When ordered Sn$_{0.5}$Ge$_{0.5}$O$_{2}$ (Pmmm) is calculated with hybrid DFT (HSE06), the minimum optical phonon frequency ω$_{min}$ at the Γ point (imaginary modes negative) is 90.00 cm^-1.

We ran DFT-PBEsol on ScIn$_{2}$AlN$_{4}$ (Cmmm) and found that its minimum optical phonon frequency ω$_{min}$ at the Γ point (imaginary modes negative) is 104.3 cm^-1.

When Mg$_{4}$Bi (P$\bar{3}$m1) is calculated with DFT-PBEsol, the minimum optical phonon frequency ω$_{min}$ at the Γ point (imaginary modes negative) is 36.54 cm^-1.

We ran hybrid DFT (HSE06) on TiRuFeGe (F$\bar{4}$3m) (uniaxial strain ∥ [001]: +3%, transverse dimensions constant) and found that its minimum optical phonon frequency ω$_{min}$ at the Γ point (imaginary modes negative) is 208.1 cm^-1.

When LaIrGe$_{2}$Si (I4mm) is calculated with DFT-PBEsol, the minimum optical phonon frequency ω$_{min}$ at the Γ point (imaginary modes negative) is 101.5 cm^-1, the phonon-limited basal-plane resistivity at 300 K is 24.80 μΩ-cm, the c-axis electron-phonon resistivity at 300 K is 19.19 μΩ-cm, the electron-phonon coupling constant λ is 0.352 and the conduction-electron mean free path at 300 K is 8.909 nm.

When Na2CaPbBr6 (R3) is calculated with DFT (r2SCAN), the minimum optical phonon frequency ω$_{min}$ at the Γ point (imaginary modes negative) is 45.95 cm^-1.

When ZrAg$_{2}$In (P2/m) is calculated with hybrid DFT (HSE06), the minimum optical phonon frequency ω$_{min}$ at the Γ point (imaginary modes negative) is 31.67 cm^-1.

We ran HISS on Cu$_{3}$S$_{2}$ (R32) (using the Pd$_{3}$S$_{2}$ cell parameters) and found that its minimum optical phonon frequency ω$_{min}$ at the Γ point (imaginary modes negative) is 78.14 cm^-1.

When YInS3 (Pnma) is calculated with DFT (r2SCAN), the minimum optical phonon frequency ω$_{min}$ at the Γ point (imaginary modes negative) is -42.67 cm^-1, the one-third of the trace of the high-frequency dielectric tensor is 7.232 and the orientationally averaged refractive index in the long-wavelength limit is 2.689.

When LaPd$_{2}$Sb (R$\bar{3}$m) is calculated with PET-OMAD-S (machine-learned potential), the minimum optical phonon frequency ω$_{min}$ at the Γ point (imaginary modes negative) is 36.23 cm^-1.

We ran DFT-PBEsol on Hf2VMo2 (R-3m) and found that its minimum optical phonon frequency ω$_{min}$ at the Γ point (imaginary modes negative) is 122.5 cm^-1.

We ran r2SCAN+D3(BJ) on Zn$_{6}$Te$_{5}$S (Cm) ((001)-plane biaxial strain: +2%, cell clamped out of plane) and found that its minimum optical phonon frequency ω$_{min}$ at the Γ point (imaginary modes negative) is 36.83 cm^-1.